When the decomposition of adsorbed Al(N(CH3)2)2I to adsorbed Al(N(CH3)2)2 and adsorbed I on γ-TiAl(110) with Al termination is calculated with harmonic transition-state theory on optB88-vdW//rev-vdW-DF2 (remark: the same calculation in rev-vdW-DF2 missed its lab check on barriers), the log10 of the forward rate coefficient in s⁻¹ at 200 °C is 10.0, the log10 of the forward rate coefficient in s⁻¹ at 300 °C is 10.5, the log10 of the forward rate coefficient in s⁻¹ at 400 °C is 10.8, the base-10 logarithm of the per-site reverse rate constant in s⁻¹ at 300 °C and unit coverages is 11.1 and the log10 of the reaction probability per gas-surface collision at 300 °C is 0.0.